DFT results

formula; symmetry; system; functional; remark; result
ordered InTe0.5S0.5; Fmmm, no. 69; +3% (010) biaxial strain, out-of-plane dimension fixed; r2SCAN; -; "energy relative to the unstrained cell 10.70 meV/atom; mean in-plane stress, positive in tension 1.814 GPa"
ordered In0.5Ga0.5Se0.5Te0.5; P-3m1, no. 164; (0001) biaxial strain, ε = +1%; r2SCAN+rVV10; -; "energy relative to the unstrained cell 1.432 meV/atom; mean in-plane stress, positive in tension 0.805 GPa"
ScAlO3 (scandium aluminate); C2/m, no. 12; (001) biaxial strain, ε = -0.75%; rigid-ion Morse (force field); -; "energy relative to the unstrained cell 1.360 meV/atom; mean in-plane stress, positive in tension -2.838 GPa"
PtPdSi2; Pmc21, no. 26; (010) biaxial strain, ε = +2.4%; SevenNet-0 (machine-learned potential); -; "energy relative to the unstrained cell 5.752 meV/atom; mean in-plane stress, positive in tension 2.447 GPa"
L21 Ni2MnSn; -; (111) biaxial strain, ε = -2.25%; MACE-MPA-0 (machine-learned potential); -; "energy relative to the unstrained cell 13.88 meV/atom; mean in-plane stress, positive in tension -7.242 GPa"
Na2SnWO6; R-3; -0.75% biaxial strain in the (0001) plane; PET-OMAD-S (machine-learned potential); -; "energy relative to the unstrained cell 1.117 meV/atom; mean in-plane stress, positive in tension -2.065 GPa"
GeBi2S2Te2; -; sheet, +0.5% biaxial strain in its plane; PBEsol; -; "energy relative to the unstrained cell 0.401 meV/atom; mean in-plane stress, positive in tension 0.609 N/m"
K2SnCl6; Fm-3m; +1.2% uniaxial strain along [110]; PW91; -; "energy relative to the unstrained cell 0.106 meV/atom; uniaxial stress, positive in tension 0.168 GPa"
ordered In0.125Ga0.125Al0.75N; Pm, no. 6; ε_[010] = +1.2%, uniaxial; PET-MAD-S 1.6 (machine-learned potential); -; "energy relative to the unstrained cell 1.457 meV/atom; uniaxial stress, positive in tension 3.507 GPa"
HgBe3S2Se2; Pmm2, no. 25; (010) biaxial strain, ε = +2%; PBEsol; -; "energy relative to the unstrained cell 6.741 meV/atom; mean in-plane stress, positive in tension 3.089 GPa"
ordered W0.5Mo0.5S1.5Se0.5; P3m1, no. 156; -4.5% (0001) biaxial strain, out-of-plane dimension fixed; PBE+D3(BJ); -; "energy relative to the unstrained cell 69.78 meV/atom; mean in-plane stress, positive in tension -15.26 GPa"
HfSnSi2O8; P2, no. 3; (010) biaxial strain, ε = -1%; PET-OMAD-S (machine-learned potential); -; "energy relative to the unstrained cell 1.748 meV/atom; mean in-plane stress, positive in tension -2.559 GPa"
anatase TiO2; I41/amd; +2% biaxial strain in the (001) plane, other dimensions held; LDA; -; "energy relative to the unstrained cell 13.52 meV/atom; mean in-plane stress, positive in tension 9.872 GPa"
scheelite strontium tungstate; I41/a, no. 88; (001) biaxial strain, ε = -4.5%; r2SCAN; doubtful; energy relative to the unstrained cell 33.29 meV/atom
GeSi3O8; C2; +1% biaxial strain in the (001) plane, other dimensions held; rigid-ion Morse (force field); -; "energy relative to the unstrained cell 0.417 meV/atom; mean in-plane stress, positive in tension 0.445 GPa"
K3TeF; Pm-3m; +2.4% biaxial strain in the (001) plane, other dimensions held; PET-OMat-S (machine-learned potential); -; "energy relative to the unstrained cell 4.959 meV/atom; mean in-plane stress, positive in tension 1.023 GPa"
YScO3 (yttrium scandate); P2/m, no. 10; (001) biaxial strain, ε = +0.5%; PET-OMAD-S+D3(BJ) (machine-learned potential); -; "energy relative to the unstrained cell 0.265 meV/atom; mean in-plane stress, positive in tension 0.715 GPa"
Zn3S2Se; Imm2, no. 44; (010) biaxial strain, ε = -1%; PBEsol; -; "energy relative to the unstrained cell 1.929 meV/atom; mean in-plane stress, positive in tension -1.380 GPa"
LiInHf2O6; R3, no. 146; +2% strain along [0001], no Poisson relaxation; WC; -; "energy relative to the unstrained cell 2.652 meV/atom; uniaxial stress, positive in tension 3.421 GPa"
ordered Hf0.5Zr0.5O2; P-4m2, no. 115; -3% (001) biaxial strain, out-of-plane dimension fixed; r2SCAN; -; "energy relative to the unstrained cell 43.66 meV/atom; mean in-plane stress, positive in tension -21.84 GPa"
Y2Re4SiGeC2; Amm2; -3.6% biaxial strain in the (001) plane; r2SCAN; -; "energy relative to the unstrained cell 43.95 meV/atom; mean in-plane stress, positive in tension -12.45 GPa"
ordered Ba0.5Ca0.5TiO3; P4/mmm, no. 123; (001) biaxial strain, ε = +1.5%; PBEsol; -; "energy relative to the unstrained cell 6.166 meV/atom; mean in-plane stress, positive in tension 5.340 GPa"
TaIrTe4; -; sheet, +0.5% biaxial strain in its plane; PBEsol; -; "energy relative to the unstrained cell 0.545 meV/atom; mean in-plane stress, positive in tension 0.484 N/m"
Cs6CoZnCl10; I-42m, no. 121; ε_[110] = -2.4%, uniaxial; PET-OMat-S (machine-learned potential); -; "energy relative to the unstrained cell 0.900 meV/atom; uniaxial stress, positive in tension -0.337 GPa"
W (tungsten); -; +1.5% (110) biaxial strain, out-of-plane dimension fixed; EAM (force field); -; "energy relative to the unstrained cell 15.48 meV/atom; mean in-plane stress, positive in tension 10.64 GPa"
wurtzite beryllium telluride; -; +1.5% (0001) biaxial strain, out-of-plane dimension fixed; GFN1-xTB (tight binding); -; "energy relative to the unstrained cell 6.613 meV/atom; mean in-plane stress, positive in tension 3.186 GPa"
AuInSn3; Cc, no. 9; (100) biaxial strain, ε = -0.5%; revPBE; doubtful; energy relative to the unstrained cell 0.251 meV/atom
ordered Ba0.5Sr0.5TiO3; Pmm2, no. 25; (100) biaxial strain, ε = -1%; PET-OMat-S+D3(BJ) (machine-learned potential); doubtful: the cell's symmetry or starting geometry may have kept it from a lower structure; "energy relative to the unstrained cell 0.548 meV/atom; mean in-plane stress, positive in tension -1.445 GPa"
InGaNAs; R3m, no. 160; (0001) biaxial strain, ε = -1%; MACE-MPA-0 (machine-learned potential); -; "energy relative to the unstrained cell 1.922 meV/atom; mean in-plane stress, positive in tension -1.585 GPa"
double perovskite LiLa2TaO6; -; (001) biaxial strain, ε = -1%; PET-MAD-S 1.6 (machine-learned potential); -; "energy relative to the unstrained cell 1.218 meV/atom; mean in-plane stress, positive in tension -1.600 GPa"
rhombohedral BiAlO3; -; (0001) biaxial strain, ε = -3%; PBEsol; doubtful; energy relative to the unstrained cell 27.13 meV/atom
Li2SnN2; P-3m1, no. 164; strained +1.12% in shear between [0001] and [1-100]; PBEsol; -; "energy relative to the unstrained cell 0.360 meV/atom; shear stress 1.027 GPa"